Computed values

- GeP2S6 (R3, no. 146): a learned potential, harmonic, on a structure that the potential relaxed and DFT didn't MLIP-predicted lowest ω_opt(Γ) (< 0 if imaginary) 103 1/cm, highest Γ-point phonon frequency without LO-TO splitting (machine-learning potential) 578 1/cm, phonon ω_min over cell-doubling q (ML potential, < 0 if imaginary) 29 1/cm, MLIP minimum phonon frequency ω_min (negative if imaginary, otherwise 0) 0 1/cm, highest phonon wavenumber calculated with a machine-learning force field 611 1/cm, average phonon frequency from a machine-learning interatomic potential 280 1/cm
- Cu2InGaS4 (I-4, no. 82): a learned potential, harmonic, on a structure that the potential relaxed and DFT didn't MLIP-predicted lowest ω_opt(Γ) (< 0 if imaginary) 69 1/cm, highest Γ-point phonon frequency without LO-TO splitting (machine-learning potential) 356 1/cm, phonon ω_min over cell-doubling q (ML potential, < 0 if imaginary) 57 1/cm, MLIP minimum phonon frequency ω_min (negative if imaginary, otherwise 0) 0 1/cm, highest phonon wavenumber calculated with a machine-learning force field 387 1/cm, average phonon frequency from a machine-learning interatomic potential 209 1/cm
- Al3BN4 (Cm, no. 8): a learned potential, harmonic, on a structure that the potential relaxed and DFT didn't MLIP-predicted lowest ω_opt(Γ) (< 0 if imaginary) 152 1/cm, highest Γ-point phonon frequency without LO-TO splitting (machine-learning potential) 862 1/cm, phonon ω_min over cell-doubling q (ML potential, < 0 if imaginary) -90 1/cm, MLIP minimum phonon frequency ω_min (negative if imaginary, otherwise 0) -90 1/cm, highest phonon wavenumber calculated with a machine-learning force field 1074 1/cm
- CaW2O7 (Cmc21, no. 36): a learned potential, harmonic, on a structure that the potential relaxed and DFT didn't MLIP-predicted lowest ω_opt(Γ) (< 0 if imaginary) -198 1/cm, highest Γ-point phonon frequency without LO-TO splitting (machine-learning potential) 1026 1/cm, phonon ω_min over cell-doubling q (ML potential, < 0 if imaginary) -196 1/cm, MLIP minimum phonon frequency ω_min (negative if imaginary, otherwise 0) -198 1/cm, highest phonon wavenumber calculated with a machine-learning force field 1168 1/cm
- InGaTeS2 (Cmc21, no. 36): a learned potential, harmonic, on a structure that the potential relaxed and DFT didn't MLIP-predicted lowest ω_opt(Γ) (< 0 if imaginary) 33 1/cm, highest Γ-point phonon frequency without LO-TO splitting (machine-learning potential) 386 1/cm, phonon ω_min over cell-doubling q (ML potential, < 0 if imaginary) 18 1/cm, MLIP minimum phonon frequency ω_min (negative if imaginary, otherwise 0) 0 1/cm, highest phonon wavenumber calculated with a machine-learning force field 416 1/cm, average phonon frequency from a machine-learning interatomic potential 177 1/cm